DFT results

amorphous InGaZnO4 quenched at 270 K/ps, O atom (bonded to 2 Ga and 1 Zn; 3.63 Å from the defect) at an O vacancy holding one H (charge -1; as H on metal; the missing O was bonded to 2 In, 1 Ga and 1 Zn; nearest metals In at 1.9 Å, Ga at 1.9 Å, Zn at 2.0 Å, In at 2.7 Å and Ga at 3.6 Å) by LAK on r2SCAN geometries (remark: such values missed their lab check; a learned potential made the glass; it may ionize in a larger cell; metals trap two of the electrons, and in HSE06 such forms are almost never as stable as charge +1) -> ¹⁷O QCC (C_Q) 4.52 MHz